FeNbSe4 (space group P-6m2) by LDA → net magnetic moment μ 0.24 μB/atom
Ni2PtPd (space group Pmmm) by PBEsol → net magnetic moment μ 0.53 μB/atom
Sr2ZrRuO6 (space group P4/mmm) by PBEsol (remark: doubtful) → net magnetic moment μ 0.19 μB/atom
RuCoB (ruthenium cobalt boride) (space group Fmmm, orthorhombic), fixed FeCoB cell by revPBE → net magnetic moment μ 0.41 μB/atom